Computed values

When monoclinic Bi3SbAs2 (space group Cm) is calculated with r2SCAN, the net magnetic moment is 0.0 μB/atom.
When tetragonal VNbNdBaO6 (space group P-421m) is calculated with r2SCAN (remark: 4f moments left out), the net magnetic moment is 0.0 μB/atom.
When tetragonal ordered Ag4Br0.5Cl0.5 (space group P4/nmm) is calculated with rev-vdW-DF2, the net magnetic moment is 0.0 μB/atom.
We ran r2SCAN on orthorhombic HoNa2F5 (space group C222) (remark: 4f moments left out) and found that its net magnetic moment is 0.0 μB/atom.
We ran r²SCAN+rVV10 on hexagonal Al2GaSi2As3 (space group P63mc) and found that its net magnetic moment is 0.0 μB/atom.
We ran PBEsol on Ba4HgSi (space group I4) and found that its net magnetic moment is 0.0 μB/atom.
We ran r2SCAN on Ni9In7Ga2 (space group P6/mmm) and found that its net magnetic moment is 0.0 μB/atom.
When trigonal ZnMg2N2 (space group P3m1) is calculated with r2SCAN, the net magnetic moment is 0.0 μB/atom.
When OsPtP4 (space group P21) is calculated with r2SCAN, the net magnetic moment is 0.0 μB/atom.
When hexagonal MnPbO3 (space group P63/mmc) is calculated with r²SCAN+U, the net magnetic moment is 0.0 μB/atom.
When MgZn5As4 (space group I41cd) is calculated with r²SCAN+rVV10, the net magnetic moment is 0.0 μB/atom.
When orthorhombic Li2Si (space group Pnma) is calculated with r2SCAN, the net magnetic moment is 0.0 μB/atom.